Calculations on TmPtP (P-6m2) with DFT (r2SCAN) yield an electronic DOS in a window of about ±0.4 eV centered on the Fermi energy of 1.478 states/eV per atom, a spin polarization P close to the Fermi level of -72.24 % and a maximum spin magnetic moment on a single atom of 1.566 Bohr magnetons.
Calculations on a neutral Nb-on-Ir antisite in Ta2NbIr (P42/mmc) (32-atom cell) with rev-vdW-DF2 yield an electronic DOS in a window of about ±0.4 eV centered on the Fermi energy of 0.677 states/eV per atom.
With DFT (r2SCAN), we obtain for a neutral arsenic antisite on the germanium site (AsGe) (site 3 of 3) in La2Pd4Ge3As (P4mm) (30-atom cell) an electronic DOS in a window of about ±0.4 eV centered on the Fermi energy of 0.467 states/eV per atom.
Calculations on a neutral fluorine monovacancy (VF) (4-fold site) in RbLi2F3 (I4/mmm) (30-atom cell, from the pure elements) with mBEEF (remark: doubtful: it includes the strain energy of another functional's geometry) yield a formation energy E_f of 7.18 eV.
Calculations on a (100) slab of CoCrAs2 (Pmn21) (10.4 Å film) with DFT (PBEsol) yield an electronic DOS in a window of about ±0.2 eV centered on the Fermi energy of 0.690 states/eV per atom, a spin polarization P close to the Fermi level of 4.32 % and a maximum spin magnetic moment on a single atom of 2.781 Bohr magnetons.
Calculations on a (10-10) slab of CaAu2In (P63/mmc) (8.1 Å film) with hybrid DFT (HSE06) yield a calculated band gap Eg of 0.00 eV.
With DFT (PBEsol), we obtain for the neutral antimony self-interstitial (Sb_i) in Y5ScSb6 (C2/m) (36-atom cell, from the pure elements) a formation energy E_f of 3.44 eV.
With HISS, we obtain for a (10-10) slab of Y3NiIn5 (about 13 Å thick (on the ordered crystal's own axes)) an electronic DOS in a window of about ±0.2 eV centered on the Fermi energy of 0.360 states/eV per atom.